Formula & Space group & System & Theory & Remark & Result \\
\hline
Pd2Co3 & I4/mmm & - & EAM (force field) & - & K0 187 GPa \\
ZrPdS4 & P2/m, #10 & - & LDA & - & ΔHf -0.95 eV/atom \\
CdCu5O6 & P3m1, #156 & - & GGA-PBE & - & electronic DOS in a window of about ±0.4 eV centered on the Fermi energy 0.981 states/eV per atom; spin polarisation near the Fermi level -15.70 %; maximum atom-resolved spin moment 0.371 Bohr magnetons \\
Sr2ZrRuO6 & P4/mmm & - & GGA-PBEsol & not the ground state & spin polarisation near the Fermi level 11.09 % \\
nickel dibromide & - & nanosheet, on the lattice of NiCl2 & LDA & - & conduction band minimum below the vacuum level 5.17 eV \\
InGaO3 II & - & - & GGA-PBEsol & - & K0 186 GPa \\
SiSn & P3m1 & -1.5% biaxial strain in the (0001) plane & GGA-PBE & - & lattice constant a 4.221 Å; cell parameter along the c axis 14.09 Å; density ρ 4.484 g/cc; mean distance to the closest neighbouring atom 2.537 Å; shortest Sn–X distance (X in the first shell) 2.599 Å; maximum first-shell bond length around tin 2.873 Å \\
Bi2RuFeO6 & R3, #146 & - & PET-OMat-S (machine-learned potential) & - & modulus of rigidity (Hill average) 33.13 GPa; Young's modulus (Voigt–Reuss–Hill average) 89.86 GPa; second-order elastic constant C11 187.6 GPa; second-order elastic constant C12 127.6 GPa; second-order elastic constant C13 70.85 GPa; second-order elastic constant C33 104.2 GPa \\